Calculated properties

* aqueous half-reaction [RuO(H2O)5]²⁺ + H⁺ + e⁻ ⇌ [Ru(OH)(H2O)5]²⁺: PBE0-D3(BJ)/SMD//B3LYP-D4 with 12 explicit outer waters (remark: the method's mean absolute error on like measurements is 0.19 V) standard reduction potential vs. SHE 1.08 V